Within r²SCAN on HSE06 geometries, C on Al's site next to interstitial O in alpha-Al2O3 (space group R-3c) (charge +2, spin 1/2, about C1 symmetry, nucleus: C with 4 O at 1.37 to 1.41 Å, part of the defect, 2.83 Å from the atom with the most spin) is found to have a N↑ − N↓ in the atom's Voronoi cell of 0.001 electrons.

Within DD-PBE0 on HSE06 geometries, Hf at an interstitial site in Si-I (charge +1, spin 3/2, about Td symmetry, nucleus: Si with 4 Si at 2.35 to 2.36 Å, 5.96 Å from the atom with the most spin, mean of 12 alike) is found to have a N↑ − N↓ in the atom's Voronoi cell of 0.008 electrons.

F on O's site in monoclinic ZrO2 (space group P21/c) (charge 0, spin 1/2, on the O site with 3 Zr at a mean 2.09 Å, about C1 symmetry, nucleus: Zr with 7 O at 2.06 to 2.25 Å, 3.41 Å from the atom with the most spin) was studied in DD-PBE0 on HSE06 geometries, where its N↑ − N↓ in the atom's Voronoi cell equals 0.034 electrons.

A pair made of a Si-site vacancy and F at an interstitial site in 4H-SiC (4H polytype, charge -2, spin 1/2, on the quasi-cubic site of Si, about Cs symmetry, nucleus: Si with 4 C at 1.82 to 1.90 Å, 1.82 Å from the atom with the most spin, mean of 2 alike) was studied in r²SCAN on HSE06 geometries, where its N↑ − N↓ in the atom's Voronoi cell equals 0.001 electrons.

Within DD-PBE0 on HSE06 geometries, an O-site vacancy in rutile TiO₂ (charge +1, spin 1/2, about Cs symmetry, nucleus: Ti with 6 O at 1.99 to 2.05 Å, with the most spin) (remark: the defect's images may have set the spin's place; its structure isn't quite that of the measured centre) is found to have a N↑ − N↓ in the atom's Voronoi cell of 0.584 electrons.

Ti on Hf's site next to a vacancy of O in monoclinic HfO2 (space group P21/c) (charge -1, spin 1/2, on the O site with 3 Hf at a mean 2.08 Å, about C1 symmetry, nucleus: Hf with 6 O at 2.03 to 2.27 Å, 3.31 Å from the atom with the most spin) was studied in PBEsol on HSE06 geometries, where its N↑ − N↓ in the atom's Voronoi cell equals -0.020 electrons.

A pair made of P replacing Si and P replacing Si in β-Si₃N₄ (charge -1, spin 1/2, about C1 symmetry, nucleus: P with 2 N at 1.73 to 1.76 Å, part of the defect and with the most spin) was studied in r²SCAN on HSE06 geometries (remark: this charge is never the stable one), where its N↑ − N↓ in the atom's Voronoi cell equals 0.566 electrons.

Within PBEsol on HSE06 geometries, Ti replacing Si in sinoite (Si₂N₂O) (charge -1, spin 1/2, about C1 symmetry, nucleus: Si with 1 O at 1.63 Å and 3 N at 1.67 to 1.74 Å, 3.02 Å from the atom with the most spin) is found to have a N↑ − N↓ in the atom's Voronoi cell of 0.004 electrons.

A N antisite on the Ga site in wurtzite GaN (charge +3, spin 1/2, about Cs symmetry, nucleus: Ga with 4 N at 1.94 to 1.96 Å, 4.73 Å from the atom with the most spin, mean of 2 alike) was studied in DD-PBE0 on HSE06 geometries, where its N↑ − N↓ in the atom's Voronoi cell equals 0.003 electrons.

Within r²SCAN on HSE06 geometries, an oxygen divacancy in HfSiO₄ (space group I4₁/amd) (charge +1, spin 1/2, about C2v symmetry, nucleus: Hf with 6 O at 2.09 to 2.21 Å, 2.93 Å from the atom with the most spin) is found to have a N↑ − N↓ in the atom's Voronoi cell of 0.091 electrons.

A pair made of Ga replacing Si and H at an interstitial site in α-quartz SiO₂ (charge +1, spin 1/2, about C1 symmetry, nucleus: Si with 4 O at 1.60 to 1.64 Å, 3.86 Å from the atom with the most spin) was studied in DD-PBE0 on HSE06 geometries (remark: HSE06, which gave the structure, may spread the hole too far), where its N↑ − N↓ in the atom's Voronoi cell equals 0.000 electrons.

F replacing O in α-quartz GeO₂ (space group P3₁21) (charge 0, spin 1/2, about C1 symmetry, nucleus: F with 1 Ge at 1.74 Å, part of the defect, 2.49 Å from the atom with the most spin) was studied in r²SCAN on HSE06 geometries (remark: this charge is never the stable one), where its N↑ − N↓ in the atom's Voronoi cell equals 0.098 electrons.

A pair made of F at an interstitial site and F at an interstitial site in ZnGaInO₄ (space group P2/m) (Ga and Zn ordered in rows, charge -1, spin 1/2, about Cs symmetry, nucleus: In with 6 O at 2.14 to 2.24 Å, 3.12 Å from the atom with the most spin) was studied in HSE (remark: this charge is never the stable one), where its N↑ − N↓ in the atom's Voronoi cell equals -0.003 electrons, its local s-channel spin population (PAW-sphere projection) equals -0.001 electrons and its site-projected net spin of p character (PAW sphere) equals -0.002 electrons.